DFT results

Co<sub>2</sub>NiCu (11-20) (space group R3m, #160), slab thickness = 6.2 Å by r2SCAN meta-GGA → work function Φ 4.46 eV
MgLaPd2Ge2, (10-10) film, about 8 Å thick (on the ordered crystal's own axes) by HISS+SOC → work function Φ 4.68 eV
NbW<sub>2</sub>Mo (110) (space group F-43m, #216), slab thickness = 9.0 Å by WC → work function Φ 4.37 eV
HfAs (010) (space group Cmcm, #63), slab thickness = 9.7 Å by r2SCAN meta-GGA → work function Φ 4.45 eV